r2SCAN+rVV10 gives AlMe3 adsorbed on the bare ruthenium (0001) surface (not dissociated, surface concentration 0.99E14 cm-2) (remark: at best metastable, as a reacted form is lower in r2SCAN+rVV10) a length of the shortest adsorbate-to-surface C-Ru bond of 2.34 angstrom, a length of the shortest adsorbate-to-surface Al-Ru bond of 2.47 angstrom, a largest Al-C bond length change, adsorbed minus free molecule of 0.154 angstrom and a largest C-H bond length change, adsorbed minus free molecule of 0.029 angstrom.